Task: estimate the PBEsol result for AlIn3P2Sb2 in Cm (remark: doubtful: it includes the strain energy of another functional's geometry).
Answer: energy of mixing from In2PSb and Al2PSb in the Cm structure 9.502 meV/atom